Calculated properties

We ran ωB97M-V/SMD//B3LYP-D4 on the reaction in water in which peracetic acid oxidizes the Si–Si bond of Si(OH)3–SiH2OH (a molecular model of silicon) (stepwise oxidative pathway, 1 M etchant, 3 added explicit waters) (remark: this method missed its lab check; a lower path may exist) and found that its gas-phase electronic contribution to the activation free energy at 25 °C is 57.3 kJ mol⁻¹, its solvation part of ΔG_act (continuum model, T = 25 °C) is -39.8 kJ mol⁻¹, its ΔZPE‡ at 25 °C is 9.7 kJ mol⁻¹, its thermal correction to ΔH‡ at 25 °C (ZPE not included) is -4.8 kJ mol⁻¹ and its entropic barrier −TΔS‡ at 25 °C is 62.6 kJ mol⁻¹.

When the aqueous cleavage of the Si-Ge bond of SiH2(GeH3)-GeH3 (a cluster model of SiGe) by NH2O⁻ (3 further explicit waters, etchant at 1 mol/L, associative path) is calculated with ωB97M-V/SMD//B3LYP-D4 (remark: this method missed its lab check; ωB97M-V's barriers for Ge and SiGe are far above those from measured etch rates), the gas-phase electronic contribution to the activation free energy at 25 °C is -72.9 kJ mol⁻¹, the ΔZPE‡ at 25 °C is -5.8 kJ mol⁻¹ and the thermal correction to ΔH‡ at 25 °C (ZPE not included) is 2.4 kJ mol⁻¹.